Within PBEsol ΔSCF on r2SCAN+rVV10 geometries, a surface Hf atom (bonded to 5 O and N, and to O of the adsorbate; 1.3 Å below the adsorbate-free surface's top heavy atom) beside intact adsorbed acetic acid on aminated monoclinic HfO2(001) (bridging NH2: 3.8 nm⁻², bridging OH: 3.8 nm⁻²) (θ = 0.95 nm⁻²) (remark: its lab check passed, but had no case like this; the surface is metastable, as it has a lower form; its calibration, in a metal, may not carry over; at best metastable, as a reacted form is lower; a bond of the surface opens; less sure for a transition metal in a compound) is found to have a Hf 4f7/2 BE (vs. E_vac of the adsorbate-free surface, one-point calibration to experiment) of 20.33 eV.